Task: estimate the r2SCAN+SOC result for FeIr4 in I4/m (remark: not the ground state).
Answer: magnetization M 0.7 μB/atom

Task: estimate the LDA+U result for rutile molybdenum(IV) oxide in P42/mnm.
Answer: magnetization M 0.5 μB/atom

Q: What does r2SCAN+rVV10 give for VClBr3 in Pmn21 (at 4 GPa)?
A: The magnetization M is 0.2 μB/atom.

Q: What does r2SCAN+D3(BJ)-ATM give for KReCl6 in R-3?
A: The magnetization M is 0.2 μB/atom.

Q: What does SCAN give for TaTi2N3 in P63mc (on the lattice of TaW2N3)?
A: The magnetization M is 0.2 μB/atom.

Task: estimate the SOGGA result for SrEuAu2P2 in Imm2.
Answer: magnetization M 1.2 μB/atom

Q: What does TPSS give for TiCu in Pmmm (on the lattice of TiIr)?
A: The magnetization M is 0.5 μB/atom.

Task: estimate the TM result for MnCo7 in Fm-3m.
Answer: magnetization M 1.8 μB/atom

Task: estimate the revTPSS result for MnIr5 in P2/m.
Answer: magnetization M 0.3 μB/atom

Q: What does DFT (PBEsol) give for AgScMnCl6 in P312 (on the lattice of KScMnCl6)?
A: The magnetization M is 0.6 μB/atom.

Q: What does HISS give for TiNiIrSn in I-4m2 (on the lattice of TiIrRhSn)?
A: The magnetization M is 0.2 μB/atom.

Task: estimate the DFT (r2SCAN) result for ScRuCo2C in P4/mmm (-1% biaxial strain in the (001) plane).
Answer: magnetization M 0.3 μB/atom

Task: estimate the WC result for Fe2Co3Ge in P-3m1 (-3% uniaxial strain along [0001]).
Answer: magnetization M 1.6 μB/atom

Q: What does hybrid DFT (HSE06) give for MnWB4 in Immm?
A: The magnetization M is 0.8 μB/atom.

Q: What does HISS give for VPdGeSi in Pmn21 (on the lattice of HfPdGeSi)?
A: The magnetization M is 0.7 μB/atom.

Q: What does MS1 give for Zr2CrIr in Cmmm?
A: The magnetization M is 0.3 μB/atom.

Task: estimate the MS2 result for WVS3Se in P3m1.
Answer: magnetization M 0.2 μB/atom

Q: What does DFT-LDA give for ordered Ta0.5Nb2.5Fe in I4/mmm?
A: The magnetization M is 0.1 μB/atom.

Task: estimate the DFT-LDA result for Ba3VSe5 in I4/mcm.
Answer: magnetization M 0.1 μB/atom

Task: estimate the HISS result for ScAuCo4 in F-43m.
Answer: magnetization M 1.0 μB/atom

Task: estimate the hybrid DFT (HSE06) result for TiCrNiAl in F-43m (-1.2% uniaxial strain along [001]).
Answer: magnetization M 1.2 μB/atom

Q: What does rVV10 give for CrBr2Cl in P1?
A: The magnetization M is 0.8 μB/atom.

Task: estimate the DFT-LDA result for Mg2TiCd in P4/mmm (remark: not the ground state).
Answer: magnetization M 0.0 μB/atom

Task: estimate the DFT (r2SCAN) result for sodium nickel dioxide in P21/c (+3% shear strain between [100] and [010]).
Answer: magnetization M 0.2 μB/atom